Calculated properties

Q: What does DFT-r2SCAN give for an H atom (of a hydroxyl; nearest O at 0.971 and 2.17 Å; its O has Zn at 2.05 Å (which has 4 O), Zn at 2.12 Å (4 O), In at 2.25 Å (6 O)) at interstitial H (charge +1; as a hydroxyl; nearest metals Zn at 2.4 Å, Zn at 2.5 Å, In at 2.7 Å, In at 2.7 Å and Zn at 3.0 Å) in indium zinc oxide (amorphous, 1 In per 2 Zn) (remark: such values missed their lab check, which had only other elements; a learned potential made the glass)?
A: The ²H quadrupole coupling constant C_Q is 0.286 MHz and the quadrupole asymmetry parameter η is 0.04.

Task: estimate the ωB97M-V//ωB97X-D3(BJ) result for gaseous Mn(EtCp)(OH) (name: (ethylcyclopentadienyl)(hydroxo)manganese) (remark: spin-contaminated).
Answer: contribution of carbon 2p atomic orbitals to the molecular orbital that loses an electron on vertical ionization 80 %, contribution of manganese 3d atomic orbitals to the molecular orbital that loses an electron on vertical ionization 13 % and root-mean-square (RMS) radius of the orbital from which the electron is removed in vertical ionization 1.9 Å

Task: estimate the ωB97M-V//ωB97X-D3(BJ) result for the gas-phase dissociative electron attachment e⁻ + Hf(GeH3)(NMe2)3 → Hf(NMe2)3 + GeH3⁻ (remark: not checked against measurements).
Answer: thermochemical threshold at 0 K 1.56 eV

Q: What does PBEsol ΔSCF on r²SCAN+rVV10 geometries give for an N atom (in C2H6N; bonded to 2 C, and to 2 Cu of the surface) of the adsorbed product of the step Ta(NMe2)5 → Ta(NMe2)4* + NMe2* on bare Cu(111) (coverage 1.14 per nm²) (remark: not checked against measurements; the product may have lower forms; the hole is probably overscreened in this small cell)?
A: The core-level N 1s binding-energy shift (relative to N bonded to 2 C and Ta in gaseous Ta(NMe2)5, a mean over 5 such atoms, after adding the adsorbate-free surface's work function) is -0.08 eV.

Q: What does PBEsol on r²SCAN geometries give for the recoil ejection of SiF from the surface of Si(110), with one H on each top Si atom, then modified (H replaced by F: 4.8 per nm²) (kick along the outward normal to the group SiF as a whole, which has 3 Si-Si bonds to the surface and whose Si lies 1.29 Å below the highest atom, 1.25 nm² cell at 0 K) (remark: the same calculation in r2SCAN missed its lab check on differences between elements' cohesive energies)?
A: The frozen-fragment dissociation energy for loss of neutral SiF is 6.51 eV.

Q: What does r²SCAN on HSE06 geometries give for a nearest-neighbor Sc_Hf–Ti_Hf pair in HfZrO₄ (Pc, no. 7) (polar orthorhombic phase, Hf and Zr in alternate (001) planes, charge 0, spin 1/2, about C1 symmetry, nucleus: Zr with 7 O at 2.02 to 2.29 Å, 2.28 Å from the atom with the most spin) (remark: hardly checked against measurements for such a metal; a lower, rearranged state exists; the isotropic part lacks core polarization; in a test radical the isotropic part was over 25% off the all-electron value)?
A: The Zr-91 spin-dipolar hyperfine constant A_dip (A∥ = A_iso + 2A_dip) is -0.43 MHz.

Task: estimate the rev-vdW-DF2 result for the O adatom on the Si-terminated ZrSi₂(021) surface (axes c < a < b, the most weakly bound atom of an adsorbed layer of 9.8 O atoms/nm² (6 per cell), with the others left on the surface, most stable site).
Answer: O height above the topmost atoms of the clean surface 0.84 Å, shortest O–Si distance 1.74 Å, minimum separation between this O and the remaining O adatoms 2.61 Å and Bader charge of the oxygen atom -1.55 e

Task: estimate the r²SCAN molecular dynamics result for one impact of a neutral 75 eV Ar atom on fluorinated monoclinic HfO2(-111), with 18.3 F per nm² (incident along the normal, aimed at a point 0.1 Å from the highest Hf atom, on a line that passes 0.54 Å from F 1.8 Å above the top and 0.10 Å from Hf at the top, slab at 0 K, depths below the host's highest atom, negative above it) (remark: one trajectory, not a mean).
Answer: kinetic energy (KE) of the bombarding particle after 0.7 fs 75.01 eV, kinetic energy (KE) of the bombarding particle after 4.1 fs 74.85 eV, kinetic energy (KE) of the bombarding particle after 7.5 fs 72.95 eV, kinetic energy (KE) of the bombarding particle after 11.1 fs 60.52 eV, kinetic energy (KE) of the bombarding particle after 13.5 fs 45.13 eV and kinetic energy (KE) of the bombarding particle after 15.3 fs 36.06 eV

Q: What does PBEsol on HSE06 geometries give for a nearest-neighbor La_Hf–La_Hf pair in zircon-type HfSiO₄ (charge -1, spin 1/2, about C2h symmetry, nucleus: La with 8 O at 2.27 to 2.50 Å, part of the defect, 2.33 Å from the atom with the most spin, mean of 2 alike) (remark: the isotropic part lacks core polarization)?
A: The ¹³⁹La isotropic hyperfine coupling constant is -23.1 MHz and the b(¹³⁹La) (A∥ = a_iso + 2b) is 46.7 MHz.

Task: estimate the ωB97M-V/SMD//B3LYP-D4 with 12 explicit outer waters plus a DLPNO-CCSD(T) correction found without them result for the aqueous-phase conversion of [Pd(C₂HO₄)(H₂O)₃]⁺ to [Pd(C₂O₄)(H₂O)₂] with release of H₂O and H⁺ (ligand, in any protonation state: oxalate) (remark: the same calculation in ωB97M-V/SMD missed its lab check; the method's mean absolute error on like measurements is 1.9 log units).
Answer: acidity constant pK_a at 25 °C -3.4

Task: estimate the ωB97X-D3(BJ) result for the gas-phase protolysis Ta(CH3O)2(NH2)3 + NH3 → Ta(CH3O)(NH2)4 + CH3OH.
Answer: Ta–N internuclear separation for the new bond in the first-listed product 2.01 Å, Mayer bond index for the Ta-N bond formed in the first product 1.13, first product's Hirshfeld charge on tantalum 0.76 e, r(H–O) for the bond formed in the second product 0.96 Å and Mayer bond order of the second product's new hydrogen–oxygen bond 0.98

Task: estimate the HSE06 on r²SCAN geometries result for an In atom (bonded to 4 O; to 5 O without the defect; 2.68 Å from the defect) at interstitial H (charge -1; as H on metal; nearest metals Ga at 1.8 Å, In at 2.0 Å, In at 2.7 Å, Ga at 3.2 Å and In at 3.4 Å) in indium gallium oxide (amorphous, 1 In per 2 Ga) (remark: such values missed their lab check, which had only other elements; a learned potential made the glass; usually not the lowest form at this charge).
Answer: QCC C_Q for In-115 409 MHz

Q: What does DFT-r2SCAN give for Au on Al's site in Ga7AlAs8 (F-43m) (an ordered alloy)?
A: The net atomic charge of Au from Bader analysis, defect charge state -1 is -0.28 e and the net atomic charge of Au from Bader analysis, defect charge state -2 is -0.33 e.

Task: estimate the r²SCAN+rVV10 result for the reaction Si-CH3 + HBr → Si-Br + CH4 of one molecule with one Si-CH3 bond in porous carbon-doped oxide (SiCOH) with a methyl-to-silicon ratio of 2:3 (Si₂₇C₁₈O₄₅H₅₄ supercell) (one bond picked for low TS energy, initial length 1.84 Å, attacked Si coordination: 3 O + 1 C, leaving C coordination: 3 H + 1 Si (111°, 111°, 111° to the bond), values for the product) (remark: the glass is a bond-switching model).
Answer: partial charge of the attacked silicon from Bader analysis 3.15 e and q_Bader(Br of the molecule) -0.72 e

Q: What does r²SCAN with HSE06 band edges + a polaron self-interaction correction give for Au on Zn's site in Zn4SeS3 (P-43m) (an ordered alloy) (remark: such peaks were too low in GaN; this method missed its lab check on levels)?
A: The peak emission energy Eem for electron capture at charge 0 (if radiative) is 1.59 eV.

Q: What does r²SCAN with a full core hole give for an O atom (neighbours Ga at 1.87 Å (which has 4 O), Zn at 2.00 Å (4 O), Zn at 2.05 Å (4 O), Zn at 2.13 Å (4 O)) in gallium zinc oxide (amorphous, 1 Ga per 2 Zn) (defect-free, melt-quenched sample 7, broadened by 1 eV, energy scale aligned to the experimental peak of ZnO) (remark: such values missed their lab check; a learned potential made the glass)?
A: The O K-edge XANES onset energy at σ = 0.25 Mb is 532.20 eV, the centroid energy of the O K-edge absorption spectrum between 528 and 548 eV is 538.77 eV, the O K-edge NEXAFS peak position (1st of 3) is 535.2 eV, the O K-edge XAS peak position (peak 2 of 3) is 537.9 eV and the oxygen K-edge NEXAFS peak position (3rd peak out of 3) is 544.5 eV.

Task: estimate the HSE06 on r²SCAN geometries result for a Ga atom (bonded to 4 O; 3.03 Å from the defect) at interstitial H (charge -1; as a hydroxyl; nearest metals Zn at 2.2 Å, Ga at 2.5 Å, Zn at 2.5 Å, Zn at 2.7 Å and Ga at 3.0 Å) in gallium zinc oxide (amorphous, 1 Ga per 1 Zn) (remark: such values missed their lab check; a learned potential made the glass; metals trap two of the electrons; the sign means little, as η is near 1).
Answer: ⁷¹Ga quadrupolar coupling constant C_Q 15.2 MHz

Task: estimate the r²SCAN+rVV10 result for oxygen vacancy near the a-Al₂O₃/a-SiO₂ interface (6.1 Å into the amorphous SiO2 from interface 1, total charge 0, reaction: among the atoms of Si-Si + H2O, a step that breaks O-H and forms Si-H) (remark: one path at one site in one model; a more direct path may be much lower; may include a change elsewhere in the stack; the start is hardly a minimum; the top is that of the reactants' approach, before the bond breaks; the bond breaks after this top; not checked against measurements).
Answer: activation energy of the forward reaction 0.02 eV

Q: What does ωB97M-V/SMD//B3LYP-D4 give for the reaction of HCl with In(OH)₂(H₂O)–NH₂ (model compound for InN) that cleaves the In–N linkage in aqueous solution (extra explicit H2O: 3, etchant: 1 mol/L, preassociated, pathway: metal binds incoming ligand first) (remark: this method missed its lab check; the metal has fewer neighbors than in many solids, so may react far more easily than its film; the metal may hold too few waters; ωB97M-V's barriers on metals are below measured ones)?
A: The Gibbs energy of activation at 25 °C taken as the largest increase from the reactants or any preceding minimum is 49.9 kJ mol⁻¹ and the log10 of the per-bond transition state theory rate in s⁻¹ at 25 °C with 1 M preformed etchant complex is 4.0.

Task: estimate the RPBE//rev-vdW-DF2 result for CCCC(C)O adsorbed on Al/Cu-terminated θ-CuAl2(101) (remark: the same calculation in rev-vdW-DF2 missed its lab check).
Answer: ΔEf (vs. CH₄(g), H₂O(g), H₂(g)) 10.81 eV

Task: estimate the r²SCAN+rVV10//rev-vdW-DF2 result for Al(CH3CH(CH2)CH3)3 adsorbed on Al-terminated RuAl(100) precovered with 1.2 dmbd per nm² (1.61 nm² cell, dmbd: 2,3-dimethylbutadiene) (remark: the same calculation in rev-vdW-DF2 missed its lab check on clean surfaces).
Answer: adsorption energy, with more negative values meaning stronger binding -1.16 eV

Q: What does PBEsol on HSE06 geometries give for Tc_Sn in rutile SnO₂ (P4₂/mnm, no. 136) (charge 0, spin 3/2, about D2h symmetry, nucleus: O with 1 Tc at 2.03 Å and 2 Sn at 2.07 Å, 2.03 Å from the atom with the most spin, mean of 2 alike)?
A: The ¹⁷O isotropic hyperfine coupling constant is 1.56 MHz, the anisotropic ¹⁷O hyperfine coupling constant b (A∥ = a + 2b) is -2.74 MHz, the CQ(¹⁷O) is 6.13 MHz and the Voronoi spin population of the atom is 0.086 electrons.

Task: estimate the DFT-r2SCAN result for cubic Mo₃Al (Pm3̄n, no. 223) (Cr₃Si-type phase, stretched in the [100] direction under uniaxial stress conditions) (remark: past the first instability in r2SCAN).
Answer: ε_trans (⊥ load, ⊥ [010]) at ε_axial = +20% -3.2 %, ε_trans (⊥ load, ⊥ [010]) at ε_axial = +22.5% -3.6 %, ε_trans (⊥ load, ⊥ [010]) at ε_axial = +25% -3.9 %, ε_trans (⊥ load, ⊥ [010]) at ε_axial = +27.5% -4.1 %, ε_trans (⊥ load, ⊥ [010]) at ε_axial = +30% -4.4 % and ε_trans (⊥ load, ⊥ [010]) at ε_axial = +32.5% -4.7 %

Task: estimate the HSE06 ΔSCF on r²SCAN+rVV10 geometries result for a Ti atom (bonded to 4 O, and to N of the surface) of intact adsorbed Ti(OiPr)4 on bare β-Si3N4(0001) (coverage 0.67 per nm²) (remark: not checked against measurements; the surface is metastable, as it has a lower form; less sure, as electrons probably drifted into a level that the hole pulls down; less sure for a transition metal in a compound).
Answer: core-level Ti 2p3/2 binding-energy shift (relative to Ti bonded to 4 O in gaseous Ti(OiPr)4) 0.88 eV